DFT results

Compound & Space group & Case & Functional & Remark & Result \\
\hline
titanium aluminide & P4/mmm & cleavage fracture on (111) planes, L1₀-ordered, cleavage between atomic layers 2.31 Å apart, exposing titanium and aluminum on each side & DFT-r2SCAN & r2SCAN probably overstates the clean faces' magnetism & rigid decohesion energy at an opening of 0.15 Å 0.097 J/m²; rigid decohesion energy at an opening of 0.3 Å 0.335 J/m²; rigid decohesion energy at an opening of 0.45 Å 0.640 J/m²; rigid decohesion energy at an opening of 0.6 Å 0.988 J/m²; rigid decohesion energy at an opening of 0.65 Å 1.107 J/m²; rigid decohesion energy at an opening of 0.8 Å 1.460 J/m² \\
amorphous In-Ga-O with In:Ga = 3:1 & - & O atom (bonded to 4 In at 2.19 to 2.36 Å), melt-quench model no. 1, without defects & r2SCAN with semicore states & such values missed their lab check; a learned potential made the glass & ¹⁷O C_Q -1.76 MHz \\